At the B3LYP-D4/C-PCM with 12 explicit outer waters level, the [Sc(H₃SiO₄)(OH)(H₂O)₄]⁺ cation in water (octahedral, singlet, ligand bound by 1 O, protonated at O ×3; ligand, in any protonation state: silicate) shows an average Sc–O bond distance to the ligand of 1.953 Å, an average Sc–OH bond length of 2.025 Å, a ⟨r(Sc–OH2)⟩ of 2.220 Å, a number of solute–outer water hydrogen bonds with the solute as donor of 11 and a hydrogen-bond number N_HB (donor: outer waters, acceptor: solute) of 5.